{"formula": "V_O with 2 added H near the m-HfO₂(001)/a-SiO₂ interface", "case": "in the amorphous SiO₂, 2.0 Å away from interface 1", "xc": "hybrid DFT (HSE06)", "remark": "one site in one model; the passivant doesn't stay bonded at the defect; this method missed its lab check", "isotropic Hf-177 hyperfine coupling constant of the atom with the largest spin density, charge state +3 [MHz]": 226.6}